DFT results

With MACE-MPA-0 (machine-learned potential), we obtain for Pd8Si2S (space group C2/m) (remark: doubtful: it relaxed to a cell whose proportions differ from the given one's by over 8%) a wavenumber of the lowest-lying optical phonon at the Brillouin zone centre (negative if imaginary) of 50.20 cm-1.